DFT results

| Formula | Space group | System | Theory | on-site spring constant k_min of arsenic in the most compliant direction [eV/Å²] | As self-force constant in the principal direction of intermediate stiffness [eV/Å²] | on-site spring constant k_max of arsenic in the direction of greatest stiffness [eV/Å²] |
|---|---|---|---|---|---|---|
| monoclinic HfO2 | P21/c | As on O's site, threefold O site, charge +5, As relaxed off the site, like an interstitial beside a vacancy | DFT (PBEsol) | 15.1 | 22.0 | 33.2 |